Formula, Case, Functional, Remark, "ΔW_sep per solute atom (Rice-Wang), solute at the most stable site of either fracture surface, negative for embrittlement [eV]"
magnesium at the [11̄0] tilt Σ3 (112) symmetric coincidence-site-lattice grain boundary in BCC Mo, Γ = 1/0.73 atoms/nm², RPBE, only its sign in r2SCAN was checked against measurements, -1.45